Calculated properties

The H–vacancy complex in Ta (space group P42/mnm, no. 136) (most stable of the inequivalent Ta sites, vacancies equilibrated, in 1 bar of H2, assuming no compound precipitates) was studied in PBEsol on rescaled r²SCAN geometries (remark: not checked against measurements), where its common logarithm of the equilibrium H-to-host atom ratio in solid solution at 100 °C equals -32.2, its common logarithm of the equilibrium H-to-host atom ratio in solid solution at 400 °C equals -19.5 and its common logarithm of the equilibrium H-to-host atom ratio in solid solution at 800 °C equals -13.6.